Simulation summary

compound; space group; case; method; computed electronic band gap [eV]
AlBe; No. 221; -; DFT (PBE); 0.00
ClIn2N; -; sheet; PBEsol+D3(BJ); 1.18
SSeTi2; No. 44; ε_biax = +1.5% in the (100) plane; DFT (PBEsol); 0.00
TiMo2Si6; C222; +4.5% shear strain between [010] and [001]; DFT (PBE); 0.00